Calculated properties

Formula & Space group & Case & Theory & Result & experiment \\
\hline
CuPN$_{2}$ & I$\bar{4}$2d & biaxially strained by -1.2% in the (001) plane & PBEsol & onset of strong absorption (10 per μm) 3.052 eV; reflectance at 589 nm 23.17 %; refractive index at 589 nm 2.856; extinction coefficient at 589 nm 0.005; refractive index at 193 nm 2.232; extinction coefficient at 193 nm 0.890 & - \\
CuSrSeF & P4/nmm & biaxially strained by +1.5% in the (001) plane & HSE06 & onset of strong absorption (10 per μm) 3.477 eV; reflectance at 589 nm 17.35 %; refractive index at 589 nm 2.428; extinction coefficient at 589 nm 0.000; refractive index at 193 nm 2.086; extinction coefficient at 193 nm 1.169 & - \\
chalcopyrite magnesium silicon arsenide & - & [100]–[001] shear strain: +2.25% & TASK & onset of strong absorption (10 per μm) 3.320 eV; reflectance at 589 nm 23.75 %; refractive index at 589 nm 2.901; extinction coefficient at 589 nm 0.000; refractive index at 193 nm 1.900; extinction coefficient at 193 nm 2.460 & - \\
ordered SnCdS$_{1.5}$Se$_{0.5}$ & Pmm2 & at the lattice parameters of Pb$_{2}$Cd$_{2}$S$_{3}$Se & PBEsol & onset of strong absorption (10 per μm) 1.589 eV; reflectance at 589 nm 30.06 %; refractive index at 589 nm 2.684; extinction coefficient at 589 nm 1.333; refractive index at 193 nm 1.180; extinction coefficient at 193 nm 1.880 & - \\
Ba$_{5}$Sb$_{2}$OSe & P4/mmm & at the lattice parameters of Ba$_{5}$Bi$_{2}$OSe & HSE06 & onset of strong absorption (10 per μm) 2.063 eV; reflectance at 589 nm 27.49 %; refractive index at 589 nm 3.112; extinction coefficient at 589 nm 0.510; refractive index at 193 nm 1.404; extinction coefficient at 193 nm 1.385 & - \\
ordered Sr$_{0.5}$Ca$_{0.5}$Sb$_{2}$O$_{4}$ & Cm & - & SCAN+rVV10 & onset of strong absorption (10 per μm) 3.527 eV; reflectance at 589 nm 14.29 %; refractive index at 589 nm 2.215; extinction coefficient at 589 nm 0.000; refractive index at 193 nm 1.849; extinction coefficient at 193 nm 1.125 & - \\
TiGeO$_{4}$ & I$\bar{4}$ & - & PBEsol & onset of strong absorption (10 per μm) 4.543 eV; extinction coefficient at 589 nm 0.000; refractive index at 193 nm 1.767; extinction coefficient at 193 nm 1.240 & - \\
Mg2PbZnS4 & Pm & - & PBEsol & onset of strong absorption (10 per μm) 2.403 eV; reflectance at 589 nm 27.07 %; refractive index at 589 nm 3.159; extinction coefficient at 589 nm 0.169; refractive index at 193 nm 2.030; extinction coefficient at 193 nm 1.778 & - \\
CHN & I4mm & at p = 2 GPa & DD-PBE0 & onset of strong absorption (10 per μm) 10.52 eV; reflectance at 589 nm 4.435 %; refractive index at 589 nm 1.534; extinction coefficient at 589 nm 0.000; refractive index at 193 nm 1.635; extinction coefficient at 193 nm 0.000 & - \\
ordered Ba$_{0.5}$Ca$_{0.5}$Al$_{2}$O$_{4}$ & Pm & -2.25% biaxial strain in (100), no Poisson relaxation & HSE06 & onset of strong absorption (10 per μm) 7.218 eV; reflectance at 589 nm 7.333 %; refractive index at 589 nm 1.743; extinction coefficient at 589 nm 0.000; refractive index at 193 nm 1.982; extinction coefficient at 193 nm 0.021 & - \\
MgHF & Pmn2$_{1}$ & - & LAK & onset of strong absorption (10 per μm) 6.445 eV; reflectance at 589 nm 4.947 %; refractive index at 589 nm 1.572; extinction coefficient at 589 nm 0.000; refractive index at 193 nm 2.173; extinction coefficient at 193 nm 0.122 & - \\
NaBe2Zn2P3 & R3m & R3m order with 50% unlike pairs & r2SCAN & onset of strong absorption (10 per μm) 2.230 eV; reflectance at 589 nm 32.54 %; refractive index at 589 nm 3.630; extinction coefficient at 589 nm 0.291; refractive index at 193 nm 1.329; extinction coefficient at 193 nm 2.739 & - \\
ordered Ba$_{0.5}$Ca$_{1.5}$ZnNAs & Pm & - & r2SCAN & onset of strong absorption (10 per μm) 2.195 eV; reflectance at 589 nm 32.45 %; refractive index at 589 nm 3.619; extinction coefficient at 589 nm 0.311; refractive index at 193 nm 1.651; extinction coefficient at 193 nm 1.799 & - \\
ordered GaSb$_{0.6}$As$_{0.4}$ & C2 & - & HSE06 & onset of strong absorption (10 per μm) 2.106 eV; reflectance at 589 nm 41.30 %; refractive index at 589 nm 4.547; extinction coefficient at 589 nm 0.464; refractive index at 193 nm 1.120; extinction coefficient at 193 nm 2.756 & - \\
SnS$_{2}$ (tin(IV) sulfide) & P6$_{3}$/mmc & - & MS-PBEl & onset of strong absorption (10 per μm) 1.949 eV; reflectance at 589 nm 32.31 %; refractive index at 589 nm 3.457; extinction coefficient at 589 nm 0.751; refractive index at 193 nm 2.642; extinction coefficient at 193 nm 2.669 & SnS2 (P-3m1): refractive index 2.85 (in the basal plane) \\
Na3Ag3As2 & R-3m & on the lattice of Na3Ag3Sb2 & GW (G0W0 from r2SCAN) & onset of strong absorption (10 per μm) 1.725 eV; reflectance at 589 nm 41.12 %; refractive index at 589 nm 4.059; extinction coefficient at 589 nm 1.408; refractive index at 193 nm 1.013; extinction coefficient at 193 nm 1.551 & - \\
CdAs2 & I4122 & +1% biaxial strain in the (110) plane & r2SCAN+D3(BJ) & onset of strong absorption (10 per μm) 1.820 eV; reflectance at 589 nm 43.29 %; refractive index at 589 nm 4.656; extinction coefficient at 589 nm 0.922; refractive index at 193 nm 1.243; extinction coefficient at 193 nm 2.234 & - \\
SnPtSSe3 & Cm & - & LAK & onset of strong absorption (10 per μm) 1.743 eV; reflectance at 589 nm 37.41 %; refractive index at 589 nm 3.753; extinction coefficient at 589 nm 1.181; refractive index at 193 nm 2.284; extinction coefficient at 193 nm 1.898 & - \\
Cu2CdSiTe4 & Aem2 & - & B3PW91 & onset of strong absorption (10 per μm) 2.302 eV; reflectance at 589 nm 31.38 %; refractive index at 589 nm 3.494; extinction coefficient at 589 nm 0.410; refractive index at 193 nm 2.291; extinction coefficient at 193 nm 2.332 & - \\
TiLi$_{2}$Ag$_{2}$S$_{4}$ & I$\bar{4}$2m & [001] axis strained uniaxially by -2% & PBEsol & onset of strong absorption (10 per μm) 2.205 eV; reflectance at 589 nm 31.48 %; refractive index at 589 nm 3.528; extinction coefficient at 589 nm 0.305; refractive index at 193 nm 2.082; extinction coefficient at 193 nm 1.021 & - \\
ZrCu$_{3}$NaSe$_{2}$S$_{2}$ & Cmm2 & - & HSE06 & onset of strong absorption (10 per μm) 3.675 eV; reflectance at 589 nm 19.08 %; refractive index at 589 nm 2.551; extinction coefficient at 589 nm 0.000; refractive index at 193 nm 2.674; extinction coefficient at 193 nm 0.801 & - \\
ordered In$_{0.1}$Ga$_{0.1}$Al$_{0.8}$As$_{0.4}$Sb$_{0.6}$ & Pm & - & HSE06 & onset of strong absorption (10 per μm) 2.593 eV; reflectance at 589 nm 32.07 %; refractive index at 589 nm 3.606; extinction coefficient at 589 nm 0.128; refractive index at 193 nm 1.141; extinction coefficient at 193 nm 2.581 & - \\
LiTcO4 & Cmcm & - & mTASK & onset of strong absorption (10 per μm) 4.594 eV; reflectance at 589 nm 11.08 %; refractive index at 589 nm 1.998; extinction coefficient at 589 nm 0.000; refractive index at 193 nm 0.781; extinction coefficient at 193 nm 0.609 & - \\
K2LiAlH6 & Fm-3m & - & r2SCAN & onset of strong absorption (10 per μm) 5.676 eV; reflectance at 589 nm 9.184 %; refractive index at 589 nm 1.870; extinction coefficient at 589 nm 0.000; refractive index at 193 nm 2.814; extinction coefficient at 193 nm 1.664 & - \\